Task: estimate the r2SCAN result for MgAl2SnO6 (space group R3) (+1% biaxial strain in the (0001) plane).
Answer: ε(0) 11

Task: estimate the PBEsol result for Li<sub>3</sub>SbS<sub>4</sub> (space group P-43m, cubic) (remark: doubtful).
Answer: ε(0) 7

Q: What does PBEsol give for GaAl4P5 (space group I-4)?
A: The ε(0) is 11.

Task: estimate the r2SCAN result for CsSiS<sub>3</sub> (space group P-1, triclinic).
Answer: ε(0) 8